When InAlSSe in Pm is calculated with MACE-MPA-0+D3(BJ) (machine-learned potential), the V/N is 25.7 Å³/atom.
We ran DFT-LDA on tetragonal MnFe2Ni in P4/mmm (remark: doubtful) and found that its E_form is -0.03 eV/atom.
We ran DFT (PBE) on cubic ordered AlAs0.75P0.25 in P-43m and found that its conduction-band effective mass is 0.31 mₑ.
When the orthorhombic indium(I) iodide (010) surface in Cmcm (slab thickness = 12.5 Å) is calculated with PBE+SOC, the electron affinity χ is 3.10 eV.
When the tetragonal Zr2Ni (101) surface in I4/mcm (slab thickness = 10.0 Å) is calculated with DFT (PBEsol), the work function φ is 3.63 eV.
When the (110) surface of Heusler LiPd2Ge in Fm-3m (8.5 Å film) is calculated with DFT (PBEsol), the density of states within about 0.2 eV of the Fermi energy is 0.390 states/eV per atom.
When a (110) thin film of iron monoaluminide (roughly 8 Å in thickness, outermost Al sites occupied by Sn) is calculated with DFT-LDA, the work function φ is 4.35 eV.
We ran DFT (PBEsol) on orthorhombic BeCdO2 in Pmn2_1 and found that its density is 6.153 g/cm3, its mean nearest-neighbour (NN) spacing is 1.789 Å, its a-axis lattice constant is 2.969 Å, its b lattice parameter is 5.996 Å, its c lattice constant is 4.652 Å and its average distance between Cd and its 4 nearest neighbours is 2.227 Å.
We ran optB88-vdW on a (001) thin film of dicopper antimonide (roughly 12 Å in thickness, outermost Sb sites occupied by Sn) and found that its work function φ is 4.38 eV.
When a two-dimensional (2D) nanosheet of monoclinic ordered Zr0.5Ti0.5Se1.5Te0.5 in Pm (thickness of 2 layers) is calculated with PBE+D3(BJ) (remark: doubtful: differences from other cells or methods may come from unequal k-meshes, smearings or other settings), the density of states within about 0.2 eV of the Fermi energy is 0.257 states/eV per atom.
When trigonal NbSiC2 in P3m1 is calculated with r2SCAN meta-GGA, the E_form is -0.12 eV/atom.
We ran DFT (PBEsol) on the tetragonal molybdenum monoboride (110) surface in I4_1/amd (slab thickness = 4.4 Å) (remark: doubtful: it includes the strain energy of another functional's geometry) and found that its surface energy is 3.19 J/m^2.
When Sn2GeSe6 in P-31m is calculated with HSE06@PBE, the computed Eg is 0.90 eV.
We ran DFT (PBE) on the trigonal Sc2YN3 (10-10) surface in P-3m1 (slab thickness = 5.6 Å) and found that its work function φ is 3.71 eV.
We ran DFT (PBE) on a neutral tellurium monovacancy (V_Te) (site 1 of 4) in monoclinic ordered Sn0.2Ge0.8S0.2Te0.8 in Cm (30-atom simulation cell, with respect to the elemental phases) and found that its defect formation enthalpy ΔHf is 1.82 eV.
We ran r2SCAN meta-GGA on orthorhombic ordered Zr0.5Ti0.5Si in Pmn2_1 and found that its computed Eg is 0.00 eV.